compound; space group; case; functional; result
intermetallic YTiRu2; No. 123; -; DFT-r2SCAN; "ρ_0λ within the basal plane 10.87 10⁻¹⁶ Ω m²; c-axis resistivity–mean free path product 12.28 10⁻¹⁶ Ω m²"
AuB; P-3m1; -; DFT-r2SCAN; "ρ_0λ within the basal plane 6.911 10⁻¹⁶ Ω m²; c-axis resistivity–mean free path product 9.985 10⁻¹⁶ Ω m²"
Sc2PO; No. 166; -; DFT-r2SCAN; "ρ_0λ within the basal plane 14.98 10⁻¹⁶ Ω m²; c-axis resistivity–mean free path product 11.42 10⁻¹⁶ Ω m²"
intermetallic Rh5Ru; No. 123; -; DFT-PBEsol; "ρ_0λ within the basal plane 3.705 10⁻¹⁶ Ω m²; c-axis resistivity–mean free path product 5.261 10⁻¹⁶ Ω m²; isotropic Poisson ratio (VRH) 0.248; polycrystalline P-wave velocity 6.587 km s⁻¹; transverse elastic wave velocity in the polycrystal 3.813 km s⁻¹; elastic-constant Debye temperature T_D 529.5 K"
intermetallic SrTiPt2Al; No. 119; -; DFT-PBEsol; "ρ_0λ within the basal plane 12.32 10⁻¹⁶ Ω m²; c-axis resistivity–mean free path product 26.95 10⁻¹⁶ Ω m²; isotropic Poisson ratio (VRH) 0.375; polycrystalline P-wave velocity 4.009 km s⁻¹; transverse elastic wave velocity in the polycrystal 1.791 km s⁻¹; elastic-constant Debye temperature T_D 222.4 K"
barium zinc silicide BaZnSi3; No. 119; -; DFT-PBEsol; "ρ_0λ within the basal plane 11.69 10⁻¹⁶ Ω m²; c-axis resistivity–mean free path product 79.92 10⁻¹⁶ Ω m²; isotropic Poisson ratio (VRH) 0.259; polycrystalline P-wave velocity 5.084 km s⁻¹; transverse elastic wave velocity in the polycrystal 2.900 km s⁻¹; elastic-constant Debye temperature T_D 354.4 K"
intermetallic RhAlCu4; No. 123; -; DFT-PBEsol; "ρ_0λ within the basal plane 9.157 10⁻¹⁶ Ω m²; c-axis resistivity–mean free path product 12.87 10⁻¹⁶ Ω m²; isotropic Poisson ratio (VRH) 0.375"
intermetallic NbRh2Cu; No. 123; -; DFT-r2SCAN; "ρ_0λ within the basal plane 21.36 10⁻¹⁶ Ω m²; c-axis resistivity–mean free path product 25.07 10⁻¹⁶ Ω m²"
zirconium gallium nitride Zr2GaN; No. 160; -; DFT-r2SCAN; "ρ_0λ within the basal plane 14.51 10⁻¹⁶ Ω m²; c-axis resistivity–mean free path product 24.58 10⁻¹⁶ Ω m²"
rock-salt TiN; Fm-3m; +1.2% biaxial strain in the (111) plane; DFT-PBEsol; "ρ_0λ within the basal plane 6.092 10⁻¹⁶ Ω m²; c-axis resistivity–mean free path product 5.861 10⁻¹⁶ Ω m²; strain energy 4.738 meV atom⁻¹; mean biaxial stress (tension positive) 6.815 GPa"
intermetallic BaNiGa2; No. 166; lattice fixed to that of BaIrGa2; DFT-PBEsol; "ρ_0λ within the basal plane 10.63 10⁻¹⁶ Ω m²; c-axis resistivity–mean free path product 21.00 10⁻¹⁶ Ω m²"
alpha-Ti; No. 194; uniaxially strained by +2% along [0001], zero transverse strain; DFT-r2SCAN; "ρ_0λ within the basal plane 13.71 10⁻¹⁶ Ω m²; c-axis resistivity–mean free path product 10.57 10⁻¹⁶ Ω m²; strain energy 4.390 meV atom⁻¹; uniaxial stress (tension positive) 3.852 GPa"